## NbTaAl (P63/mmc, no. 194)
mBEEF results
cell volume per atom: 17 Å³/atom

## Mo2Sb3 (R-3c, no. 167)
MACE-MPA-0 (machine-learned potential) results
cell volume per atom: 23 Å³/atom

## Cs2AuH5 (I4mm, no. 107), biaxially strained by -2% in the (001) plane
HSE06 results
cell volume per atom: 23 Å³/atom

## MgTiN2 (R-3m, no. 166)
r2SCAN+D3(BJ) results
cell volume per atom: 10 Å³/atom